Simulation summary

formula & space group & case & functional & remark & result \\
\hline
(110) ordered Nb0.5Ta0.5C surface & No. 123 & 6.7 Å thick & PBEsol & doubtful: it includes the strain energy of another functional's geometry & specific surface energy 1.9 J/m^2 \\
ordered Hf0.5Zr0.5SSe & No. 164 & - & PBE+D3(BJ) & - & computed energy separation between the highest filled and lowest empty states 0.093 eV \\
ordered Sn0.2Ge0.8S0.2Te0.8 & No. 8 & bismuth-on-tellurium substitution (site 4 of 4), sublattice concentration 1/12 & PET-OMAD-S (machine-learned potential) & doubtful: it includes the strain energy of another functional's geometry & substitution energy E_sub 0.8 eV \\
PbSe & No. 63 & antimony-on-selenium substitution, sublattice concentration 1/12 & rev-vdW-DF2 & - & cell parameter a 4.265 Å; lattice parameter b 12.10 Å; cell parameter along the c axis 4.491 Å; mean dopant–neighbour distance over the 5 closest atoms 3.167 Å; per-atom volume change ΔV/V0 0.934 % \\
CdZn5S6 & No. 156 & neutral sulfur vacancy (site 3 of 6), 36-atom simulation cell & PBE & - & average outward breathing displacement of the defect's nearest neighbours -0.113 Å; maximum atomic displacement in the host lattice 0.801 Å \\
TiSnSe4 & P-3m1 & - & rSCAN & - & electronic DOS in a window of about ±0.4 eV centered on the Fermi energy 0.203 states/eV per atom \\
(110) CsCl-type CoAl surface & - & 10.1 Å thick & PBEsol & doubtful: it includes the strain energy of another functional's geometry & specific surface energy 2.4 J/m^2 \\
Al3V2As3 & No. 155 & - & PBEsol & - & cell parameter a 6.843 Å; cell parameter along the c axis 9.059 Å \\
(10-10) delafossite CuInO2 surface & No. 166 & 4.8 Å thick & PBE+D3(BJ) & - & work function Φ 5.5 eV \\
TiCoSi & Pnma & (001) surface, 3.4 Å film & PBE & - & specific surface energy 2.4 J/m^2 \\
Sc2Ge2Se2S3 & No. 156 & - & PBE0 & - & computed VBM–CBM gap 2.0 eV \\
(110) IrNiGeSi surface & No. 25 & 4.5 Å thick & LDA & - & electronic DOS in a window of about ±0.2 eV centered on the Fermi energy 0.641 states/eV per atom \\